Crystal  Space group  Case  experiment  Functional  Remark  Result
tetragonal InAgCa₂Te₄  I4̄2m, #121  -  -  PBEsol  -  min. optical phonon freq. at Γ (imag. as negative) 25.72 cm-1
AuAlS2  I-42d  -  -  r2SCAN+D3(BJ)  doubtful: it includes the strain energy of another functional's geometry  formation enthalpy -0.8 eV per atom
rhombohedral ordered Mg₀.₆Zn₀.₄Se₀.₂Te₀.₈  R3m, #160  -  -  HSE06  -  formation enthalpy -0.9 eV per atom
tetragonal RhLaMgGe₂  I4̄m2, #119  -  -  PBEsol  without LO-TO splitting  maximum zone-center phonon frequency (no LO-TO splitting) 308 cm-1
tetragonal SnMgBeSiP₄  I4̄, #82  -  -  PET-MAD-S 1.6 (machine-learned potential)  -  incompressibility 72 GPa
monoclinic PbMg₂I₆  C2/m, #12  -  -  DSH  -  calculated lowest direct bandgap 4.408 eV
triclinic Na₂AsPS₄  P1, #1  ε_[001] = -1%, uniaxial  -  optB86b-vdW  -  mean atomic volume 22 Å^3/atom
tetragonal Zn₂Pt₃Mo  P4/mmm, #123  -  -  PET-OMat-S (machine-learned potential)  -  mean atomic volume 15 Å^3/atom
cubic BiCdNa  F4̄3m, #216  -  -  r2SCAN  -  formation enthalpy -0.3 eV per atom
SnSi7  Cm  -  -  PET-OMat-S (machine-learned potential)  -  mean atomic volume 22 Å^3/atom
hexagonal VO₃  P6₃22, #182  -  -  MACE-MPA-0 (machine-learned potential)  -  mean atomic volume 12 Å^3/atom
β-gallium monosulfide  -  +3.38% shear deformation between [11̄00] and [112̄0]  unstrained GaS (β, P63/mmc): highest zone-centre phonon 359.9 cm⁻¹ (298 K, A1g mode, Raman)  PET-OMat-S+D3(BJ) (machine-learned potential)  without LO-TO splitting  maximum zone-center phonon frequency (no LO-TO splitting) 357 cm-1
rhombohedral BiIn₂S  R3̄m, #166  -  -  r2SCAN  doubtful: it relaxed to a cell whose proportions differ from the given one's by over 8%  min. optical phonon freq. at Γ (imag. as negative) 77.46 cm-1
Ag2SiS3  Cmc21  -  -  LDA  -  mean atomic volume 20 Å^3/atom
zinc-blende ZnS  F-43m  -0.8% biaxial strain in the (110) plane  unstrained ZnS (zincblende, F-43m): band gap 3.54 eV (300 K, direct)  GW (G0W0 from r2SCAN)  -  calculated E_gap 3.6 eV
monoclinic ordered Ca₂Mg₀.₅Cd₀.₅Pd₂  C2/m, #12  -  -  PET-OMAD-S (machine-learned potential)  -  incompressibility 61 GPa
Ba2AlNbO6  P4/mmm  -  -  LDA  doubtful: it includes the strain energy of another functional's geometry  formation enthalpy -3.5 eV per atom
monoclinic GaHgCdCsSe₄  C2, #5  -  -  LDA  -  CBM effective mass 0.17 m_e
rhombohedral lanthanum gallium oxide  -  -  -  AM05  without LO-TO splitting  maximum zone-center phonon frequency (no LO-TO splitting) 692 cm-1
TaPt  Cmcm  -3% biaxial strain in the (010) plane  -  r2SCAN+SOC  -  N(E) within ~0.2 eV of E_F 0.856 states/eV per atom; mean Fermi velocity ⟨v_F⟩ 3.775 10⁵ m/s; ⟨σ_∥⟩ (tension positive) -12.77 GPa
orthorhombic Ga₂BaSe₂Te₂  Cccm, #66  -  -  HSE06  -  CBM effective mass 0.34 m_e
Hf2Sn  Cmmm  -  -  r2SCAN-L  doubtful: it includes the strain energy of another functional's geometry  formation enthalpy -0.3 eV per atom
tetragonal ZnAu₂Pt  P4/mmm, #123  -  -  HSE06  -  min. optical phonon freq. at Γ (imag. as negative) 85.51 cm-1
orthorhombic RhYC₂  Amm2, #38  -  -  HISS  -  N(E) within ~0.2 eV of E_F 0.121 states/eV per atom